DFT results

crystal  symmetry  system  method  result
ordered NiGe₀.₅Si₀.₅  P2₁/m  (001) face, sites: 1  RPA, on RPBE's structures  hydrogen adsorption energy in the random phase approximation -0.24 eV; chlorine adsorption energy in the random phase approximation -1.00 eV; hydrogen adsorption energy minus chlorine adsorption energy within the random-phase approximation (RPA) 0.77 eV
NbRh3Ga2  P4/mmm  (001) surface  RPA, on RPBE's structures  hydrogen adsorption energy in the random phase approximation -0.51 eV
NiIrSi2  Pmn21  (101) surface, sites: 1  RPA, on RPBE's structures  hydrogen adsorption energy in the random phase approximation -0.75 eV
CrTiN₂  R3̄m  (101̄4) face, sites: 1  RPA, on RPBE's structures  hydrogen adsorption energy in the random phase approximation 0.15 eV; OH adsorption energy (RPA) -0.72 eV; adsorption energy difference (H minus OH) in the random phase approximation 0.87 eV
orthorhombic dimolybdenum carbide  -  (100) face, sites: 1  RPA, on RPBE's structures  hydrogen adsorption energy in the random phase approximation -0.96 eV
RhCuGa₂  Cmme  (110) face, sites: 1  RPA, on RPBE's structures  hydrogen adsorption energy in the random phase approximation -0.22 eV
MgPt₂Al  P4/mmm  (111) face, sites: 2  RPA, on RPBE's structures  hydrogen adsorption energy in the random phase approximation -0.23 eV; CO adsorption energy (RPA) -0.55 eV; adsorption energy difference (H minus CO) in the random phase approximation 0.33 eV
HfSiAs  P4/nmm  (001) face, sites: 1  RPA, on RPBE's structures  hydrogen adsorption energy in the random phase approximation -0.30 eV; OH adsorption energy (RPA) 0.16 eV; adsorption energy difference (H minus OH) in the random phase approximation -0.46 eV